Formula	Space group	System	Functional	Interfacial work of adhesion to (111)-oriented copper, with both relaxation and energies from an ML potential rather than DFT [J m-2]	W_ad/W_coh with Cu(111) (MLIP energies and geometry, not DFT-relaxed)	Interface energy with Cu(111) from a machine-learned potential (structure relaxed with that potential, not DFT) [J m-2]
C3 Mn1 Sc3	Cmcm	partner: Cu(111), face: (0 1 0)	a learned potential, on a structure that it relaxed and DFT didn't	2.24	0.627	1.19